DFT results

Within DFT (r2SCAN), SnSiO4 (Pmmm, orthorhombic) is found to have a volume of 10.1 Å³/atom. Co5Cu (P-62m, hexagonal) was studied in DFT (PBEsol), where its formation energy equals 0.06 eV/atom. Within DFT (PBE), the (110) face of HfTiN2 (P4/mmm, tetragonal) (11.1 Å thick) is found to have a mean distance to the nearest neighbour of 2.153 Å, a distance between the film's outermost nuclei of 8.931 Å and a shortest distance between two atoms of 2.053 Å. The (110) face of MnFePtGa (F-43m, cubic) (6.3 Å thick) was studied in DFT (PBEsol), where its work function equals 4.62 eV. Hf3TiN4 (Pm-3m, cubic) was studied in DFT (r2SCAN) (remark: doubtful: it includes the strain energy of another functional's geometry), where its energy of mixing from HfN and TiN in the Fm-3m structure equals 6.189 meV/atom. InGa2ScO6 (Cm) was studied in MACE-MPA-0 (machine-learned potential), where its volume equals 12.4 Å³/atom. Within hybrid DFT (HSE06), the (010) face of zirconium titanate (P2/c, monoclinic) (11.0 Å thick) is found to have an ionization energy of 6.80 eV. Within PBE0@PBE, the (100) face of beta-gallium oxide (6.1 Å thick) is found to have an ionization energy of 8.80 eV.